{"formula": "β-Si₃N₄(0001) slab terminated by 6.0 NH₂ and 6.0 NH per square nanometer of surface", "case": "surface N atom (bonded to 2 Si, and to Hf of the adsorbate; 1.5 Å below the adsorbate-free surface's top heavy atom) beside the adsorbed product of the step N-HfCl2(NH2)* + NH3 → N-HfCl(NH2)2* + HCl (earlier: HfCl4 binds at N-H and loses Cl as HCl, then NH3 replaces the grafted group's Cl with NH2, releasing HCl), areal coverage of 0.67 per square nanometer", "xc": "r²SCAN on r²SCAN+rVV10 geometries", "remark": "the product may have lower forms", "net Bader charge of the nitrogen atom in the ground state [e]": -2.16, "Bader charge of N with the core hole (hole charge included) [e]": -1.64}